K2PbO2 (P-1), (01-1) surface by HSE06, as a correction to r²SCAN+rVV10 => HSE06 E_vac − E_VBM at the most stable surface 3.93 eV, EA (HSE06) 1.19 eV